rev-vdW-DF2 run on atomic F adsorbed on Al/Cu-terminated η2-CuAl(001) (axes b < c < a) finished: zero-point energy change on adsorption = 0.05 eV, net Bader charge on the adsorbate = -0.90 e, work function change on adsorption (one adsorbate per 1.23 nm²) = 0.42 eV, highest harmonic wavenumber of the adsorbate = 566 cm-1
rev-vdW-DF2 run on N2* on Al/Ru-terminated RuAl(110) finished: zero-point energy change on adsorption = 0.06 eV, net Bader charge on the adsorbate = -0.27 e, work function change on adsorption (one adsorbate per 1.01 nm²) = 0.18 eV, highest harmonic wavenumber of the adsorbate = 2129 cm-1